DFT results

single Ir adatom on 1.5% biaxially tensile-strained Co(0001)
functional: transition-state theory on RPBE
remark: not checked against measurements; only a scale, as the barrier is under 3 kT
hopping rate per path in the easiest direction at 400 °C: 1.4e+11 s⁻¹

single Ru adatom on 1.5% biaxially tensile-strained Rh(111)
functional: transition-state theory on r2SCAN+rVV10 with PBEsol's prefactor
remark: not checked against measurements; functionals disagree on its spin; the slab's magnetism may be an artefact
hopping rate per path in the easiest direction at 25 °C: 6e+09 s⁻¹
hopping rate per path in the easiest direction at 100 °C: 2.2e+10 s⁻¹
hopping rate per path in the easiest direction at 250 °C: 1e+11 s⁻¹

Pt adatom on bare AlN(10-10)
functional: transition-state theory on HSE06//r2SCAN+rVV10 with r2SCAN+rVV10's prefactor
remark: the same calculation in r2SCAN+rVV10 missed its lab check on barriers
hopping rate per path in the easiest direction at 25 °C: 1.1 s⁻¹
hopping rate per path in the easiest direction at 100 °C: 330 s⁻¹
hopping rate per path in the easiest direction at 250 °C: 230000 s⁻¹
hopping rate per path in the easiest direction at 400 °C: 8.4e+06 s⁻¹

Mo/Pt(2 ML)/Ir(111) (single adatom, pseudomorphic film)
functional: transition-state theory on RPBE with r2SCAN+rVV10's prefactor
remark: not checked against measurements; functionals disagree on its spin; the added element's arrangement is assumed
hopping rate per path in the easiest direction at 25 °C: 6.8e+09 s⁻¹
hopping rate per path in the easiest direction at 100 °C: 2.3e+10 s⁻¹
hopping rate per path in the easiest direction at 250 °C: 8.8e+10 s⁻¹

single W adatom on a pseudomorphic Mo overlayer two atomic layers thick on W(110)
functional: transition-state theory on r2SCAN+rVV10
remark: not checked against measurements; the added element's arrangement is assumed
hopping rate per path in the easiest direction at 25 °C: 0.48 s⁻¹
hopping rate per path in the easiest direction at 100 °C: 160 s⁻¹
hopping rate per path in the easiest direction at 250 °C: 120000 s⁻¹
hopping rate per path in the easiest direction at 400 °C: 4.6e+06 s⁻¹

individual Cu ad-atom on Cu(111) whose topmost layer has one in four atoms replaced by Sb
functional: transition-state theory on PBEsol with r2SCAN+rVV10's prefactor
remark: not checked against measurements; the added element's arrangement is assumed
hopping rate per path in the easiest direction at 25 °C: 1.2e+07 s⁻¹
hopping rate per path in the easiest direction at 100 °C: 1.4e+08 s⁻¹
hopping rate per path in the easiest direction at 250 °C: 2.1e+09 s⁻¹
hopping rate per path in the easiest direction at 400 °C: 9.7e+09 s⁻¹

single Co adatom on Ta(110) with 0.25 ML Al substituted into the top layer
functional: transition-state theory on PBEsol with r2SCAN+rVV10's prefactor
remark: not checked against measurements; the added element's arrangement is assumed
hopping rate per path in the easiest direction at 25 °C: 0.0012 s⁻¹
hopping rate per path in the easiest direction at 100 °C: 1.8 s⁻¹
hopping rate per path in the easiest direction at 250 °C: 6900 s⁻¹
hopping rate per path in the easiest direction at 400 °C: 680000 s⁻¹

Sb adatom on bare TiN(100)
functional: transition-state theory on rev-vdW-DF2 with r2SCAN+rVV10's prefactor
remark: the same calculation in r2SCAN+rVV10 missed its lab check on barriers; the program warned about an electronic state
hopping rate per path in the easiest direction at 25 °C: 0.0030 s⁻¹
hopping rate per path in the easiest direction at 100 °C: 3.0 s⁻¹
hopping rate per path in the easiest direction at 250 °C: 8000 s⁻¹
hopping rate per path in the easiest direction at 400 °C: 630000 s⁻¹

a single Co adatom on one layer of pseudomorphic Au on Ru(0001)
functional: transition-state theory on r2SCAN+rVV10
remark: not checked against measurements; the added element's arrangement is assumed; only a scale, as the barrier is under 3 kT
hopping rate per path in the easiest direction at 100 °C: 1.9e+11 s⁻¹
hopping rate per path in the easiest direction at 250 °C: 3.9e+11 s⁻¹
hopping rate per path in the easiest direction at 400 °C: 5.9e+11 s⁻¹

a single Ru adatom on monolayer WSe2
functional: transition-state theory on r2SCAN+rVV10
remark: this method missed its lab check on barriers
hopping rate per path in the easiest direction at 25 °C: 0.0046 s⁻¹
hopping rate per path in the easiest direction at 100 °C: 6.1 s⁻¹
hopping rate per path in the easiest direction at 250 °C: 22000 s⁻¹
hopping rate per path in the easiest direction at 400 °C: 2e+06 s⁻¹

single Mo adatom on the Re(0001) surface
functional: transition-state theory on r2SCAN+rVV10
remark: this method missed its lab check on barriers
hopping rate per path in the easiest direction at 25 °C: 1.6e+07 s⁻¹
hopping rate per path in the easiest direction at 100 °C: 1.7e+08 s⁻¹
hopping rate per path in the easiest direction at 250 °C: 2.7e+09 s⁻¹
hopping rate per path in the easiest direction at 400 °C: 1.2e+10 s⁻¹

single Sb adatom on the Mo(110) surface
functional: transition-state theory on r2SCAN+rVV10
remark: this method missed its lab check on barriers
hopping rate per path in the easiest direction at 25 °C: 72 s⁻¹
hopping rate per path in the easiest direction at 100 °C: 9000 s⁻¹
hopping rate per path in the easiest direction at 250 °C: 2.2e+06 s⁻¹
hopping rate per path in the easiest direction at 400 °C: 4.6e+07 s⁻¹

adsorbed Cu monomer on clean TaN(100) (cubic, distorted)
functional: transition-state theory on rev-vdW-DF2
remark: the same calculation in r2SCAN+rVV10 missed its lab check on barriers; the saddle is unconfirmed; a soft, vacancy-free slab, unlike the real crystal
hopping rate per path in the easiest direction at 25 °C: 5.1e+10 s⁻¹

a single Pb adatom on monolayer MoS2
functional: transition-state theory on r2SCAN+rVV10
remark: this method missed its lab check on barriers; the prefactor is assumed, and may be tenfold off
hopping rate per path in the easiest direction at 25 °C: 1.2e+10 s⁻¹
hopping rate per path in the easiest direction at 100 °C: 5.4e+10 s⁻¹
hopping rate per path in the easiest direction at 250 °C: 3.1e+11 s⁻¹

aluminum adatom on graphene
functional: transition-state theory on r2SCAN+rVV10
remark: this method missed its lab check on barriers; only a scale, as the barrier is under 3 kT
hopping rate per path in the easiest direction at 250 °C: 2.3e+11 s⁻¹
hopping rate per path in the easiest direction at 400 °C: 3.8e+11 s⁻¹

single Al atom adsorbed on the pristine β-Mo₂N(001) surface
functional: transition-state theory on r2SCAN+rVV10 with rev-vdW-DF2's prefactor
remark: this method missed its lab check on barriers; the slab's magnetism may be an artefact
hopping rate per path in the easiest direction at 25 °C: 0.0011 s⁻¹
hopping rate per path in the easiest direction at 100 °C: 1.7 s⁻¹
hopping rate per path in the easiest direction at 250 °C: 6900 s⁻¹
hopping rate per path in the easiest direction at 400 °C: 700000 s⁻¹